Simulation summary

- CdZrNi2In (#65), uniaxial strain ∥ [001]: -1%: DFT (PBEsol) calculated E_g 0.00 eV
- Mg2Cd2Zn3O7 (#160): DFT (PBE) (remark: doubtful: the gap is so narrow that the bands may be crossed or inverted) calculated E_g 0.14 eV
- CaHF (#216): HSE06@PBE calculated E_g 6.26 eV
- SnO (#31): optB88-vdW calculated E_g 1.69 eV [experiment: SnO (P4/nmm): band gap 0.7 eV (indirect, approximate)]
- Au2PbS3 (#9), uniaxially strained by +1% along [010], zero transverse strain: DFT (r2SCAN) calculated E_g 0.42 eV
- ordered W0.5Mo0.5O2 (#65), uniaxial strain ∥ [010]: +1.5%: RPBE calculated E_g 0.00 eV
- AlN (Fm-3m): HSE06@PBE calculated E_g 5.97 eV [experiment: AlN (wurtzite, P63mc): band gap 6.2 eV (300 K, direct)]
- Y6AlC2Pb (#123), -3% equibiaxial strain in (001): DFT (LDA) calculated E_g 0.00 eV
- TlAu3S2 (#12): HSE06@PBE calculated E_g 1.36 eV
- Cd2SeTe (P-4m2): PBE+D3 calculated E_g 0.51 eV
- ordered PbS0.2Se0.4Te0.4 (#44): mBJ calculated E_g 0.74 eV
- NiAgIn (#156), at the lattice parameters of NiCuIn: DFT (PBEsol) calculated E_g 0.00 eV
- Cd2VAsO7 (#8): PBE0 calculated E_g 5.31 eV
- 4H-SiC, (11-20) plane strained biaxially by +2%, remaining dimensions unchanged: DFT (PBE) calculated E_g 2.04 eV [experiment: unstrained SiC (4H, P63mc): band gap 3.27 eV (indirect)]
- NbMoS3Se (#156): DFT (PBE) calculated E_g 0.00 eV
- ordered Hg0.5Zn0.5Se0.5Te0.25S0.25 (#156): DFT (LDA) calculated E_g 0.00 eV